Simulation summary

r²SCAN with HSE06 band edges run on Os3Bi/a-ZrO2 stack (remark: a learned potential made the glass; doubtful) finished: p-type barrier height = 3.659 eV